[HSE06 ΔSCF on r2SCAN+rVV10 geometries] F-terminated amorphous HfO2 (6.7 F nm⁻²), B atom (bonded to 3 F, and to O of the surface) of intact adsorbed BF3, coverage 0.84 per nm² (remark: not checked against measurements; one small patch, and a learned potential made the glass; the surface is metastable, as it has a lower form): B 1s binding energy shift relative to B bonded to 3 F in gas-phase BF3 = -3.11 eV
[PBEsol ΔSCF on r2SCAN+rVV10 geometries] bare Cu(111) slab, B atom (in B2H5; bonded to 3 H and B, and to 3 Cu of the surface) of the adsorbed product of the step B2H6 → H* + B2H5* (B2H6 dissociates at its B-H bond), coverage 1.14 per nm² (remark: not checked against measurements; the product may have lower forms): B 1s binding energy shift with respect to B bound to 4 H and another B in gaseous B2H6 (adsorbate-free surface's work function added) = -2.24 eV
[PBEsol ΔSCF on r2SCAN+rVV10 geometries] amorphous Si3N4 with 4.3 F and 4.3 NH per nm², B atom (bonded to 3 Cl, and to N of the surface) of intact adsorbed BCl3, coverage 0.86 per nm² (remark: not checked against measurements; one small patch, and a learned potential made the glass; the surface is metastable, as it has a lower form): B 1s binding energy shift relative to B bonded to 3 Cl in gas-phase BCl3 = -2.77 eV
[PBEsol ΔSCF on r2SCAN+rVV10 geometries] silicon (100) surface (2×1) whose dimers each carry one hydrogen atom and one NH2 group, with all the groups on the same side of the row, B atom (bonded to 3 F, and to N of the surface) of intact adsorbed BF3, coverage 0.85 per nm² (remark: not checked against measurements): B 1s binding energy shift relative to B bonded to 3 F in gas-phase BF3 = -4.78 eV